Calculated properties

Task: estimate the rev-vdW-DF2 result for the band of the torsion of OH bonded to Zr (one mode per cell) at the reacting site before the step Zr-O-H* + HfCl4 → Zr-O-HfCl3* + HCl (earlier: ZrCl4 binds at O-H and loses Cl as HCl, then H2O replaces the grafted group's Cl with OH, releasing HCl (three times)) on α-cristobalite SiO$_{2}$(101) slab bearing 4.9 single silanols (≡Si-OH) per square nanometer of surface (cell covering 1.6 square nanometres) (remark: not checked against measurements; less sure, as it couples to atoms that were held).
Answer: I$_{IR}$ per cell (E ⊥ surface) 15 km/mol